Computed values

Formula & Case & Theory & Remark & Surface-normal component of the infrared intensity per cell [km/mol] \\
\hline
α-cristobalite SiO2(101) surface with 4.9 single silanol groups per nm² & band of the bend of OH bonded to La and Si (the highest in wavenumber of 3 such; one mode per cell) at the reacting site before the step La-O-H* + Hf(NMe2)4 → La-O-Hf(NMe2)3* + HNMe2 (earlier: LaCp3 binds at O-H and loses Cp as CpH, then H2O replaces the grafted group's Cp with OH, releasing CpH (twice)), supercell cross-section 1.6 nm² & rev-vdW-DF2 & not checked against measurements; other bonds also changed, which the equation doesn't show & 46 \\
otherwise hydrogen-covered silicon (110) face & band of the antisymmetric deformation of CH3 bonded to Ge (2 modes per cell) at the reacting site before the step CH3* + H* → CH4(g) (at two bonded surface atoms (Ge-CH3 and Ge-H)), supercell cross-section 1.3 nm² & rev-vdW-DF2 & not checked against measurements & 3.1 \\